Calculated properties

crystal & space group & method & result \\
\hline
antimony pentafluoride & I4/m & r2SCAN+rVV10 & average net Bader charge per Sb atom 3.39 e; average net Bader charge per F atom -0.68 e \\
K3MnIn3Br8 & R-3m & r2SCAN+U+rVV10 & Mn–Br nearest-neighbor distance 2.74 angstrom; K–Br nearest-neighbor distance 3.22 angstrom; In–Br nearest-neighbor distance 3.27 angstrom \\
LiSr2Co2N3 & C2/c & r2SCAN meta-GGA & electron effective mass along a direction 10° from [001] 1.7 m0; me* at 10° from the (100) plane normal 3.8 m0; conduction-band effective mass along b 25 m0 \\
Na2InAlF6 & R3 & r2SCAN meta-GGA & computed band gap 4.0 eV \\
RbTaBr6 & F-43m & r2SCAN+rVV10 & CBM effective mass 1.40 m0 \\
SrHfAs2 & R3m & r2SCAN+rVV10 & 400–700 nm absorption cross section per volume of a sphere in water in the small-particle limit 15 μm²/μm³; 700–1350 nm absorption cross section per volume of a sphere in water in the small-particle limit 4.1 μm²/μm³ \\
PbNpZrO6 & P-31c & r2SCAN meta-GGA & basal-plane hole effective mass 5.3 m0; effective hole mass along the crystallographic c axis 1.6 m0 \\
Mn2V3Sb(PO4)6 & P1 & r2SCAN+U & 24 component of the elastic stiffness tensor in Voigt notation 1.9 GPa; 25 component of the elastic stiffness tensor in Voigt notation 8.8 GPa; 26 component of the elastic stiffness tensor in Voigt notation -3.1 GPa; 34 component of the elastic stiffness tensor in Voigt notation -7.1 GPa; 35 component of the elastic stiffness tensor in Voigt notation 13.3 GPa; 36 component of the elastic stiffness tensor in Voigt notation 7.0 GPa \\
LaCu2AlSi & P4/nmm & r2SCAN meta-GGA & lanthanum 5d occupation number per atom 2.4; occupied La 5d band center relative to the Fermi level -2.39 eV; lanthanum 4f occupation number per atom 0.2; occupied La 4f band center relative to the Fermi level -1.90 eV; copper 3d occupation number per atom 9.7; occupied Cu 3d band center relative to the Fermi level -3.44 eV \\
Cs2PdF5 & P4/mmm & r2SCAN meta-GGA & CBM effective mass 0.77 m0 \\
CsAgAsSe3 & C2/m & r2SCAN+rVV10 & average volume per atom 30 A^3/atom \\
Rb2K2PdO4 & C2/m & r2SCAN meta-GGA & hull distance 36 meV atom⁻¹; cohesive energy 3.20 eV atom⁻¹; crystal density 3.97 g/cm3 \\